First-principles data

formula	system	theory	remark	Ir 4f7/2 binding energy (referenced to the Fermi level, calibrated to one measured line) [eV]	ΔBE(Ir 4f7/2) vs. the substrate peak [eV]	Ir 4f7/2 core-level shift excluding final-state screening, relative to the same line of the substrate [eV]	screening component of the substrate-referenced iridium 4f7/2 binding-energy shift [eV]
clean Ir(111)	surface Ir atom (bonded to 9 Ir, and to N of the adsorbate; 0.1 Å above the adsorbate-free surface's top heavy atom) beside intact adsorbed HNEtMe, areal coverage of 0.98 per square nanometer	r²SCAN ΔSCF on r²SCAN+rVV10 geometries	its lab check passed, but had no case like this	60.67	-0.13	-0.23	0.10